- Mn2SnF6 (space group C2/m): r²SCAN+U Bader volume averaged over Mn sites 10.4 Å³, Bader volume averaged over Sn sites 20.5 Å³, Bader volume averaged over F sites 16.4 Å³
- SrNiPdSi2 (space group I-4m2): r2SCAN perceptual lightness L* 70, a* value 5, yellowness (b*) 3, CIELAB chroma C* 6
- MnTaNbO6 (space group P2_12_12): r²SCAN+U second-order elastic constant C11 267 GPa, second-order elastic constant C12 125 GPa, second-order elastic constant C13 94.1 GPa, second-order elastic constant C22 223 GPa, second-order elastic constant C23 112 GPa, second-order elastic constant C33 206 GPa
- Ti2Ru3Ga (space group P-3m1): r2SCAN B0 231 GPa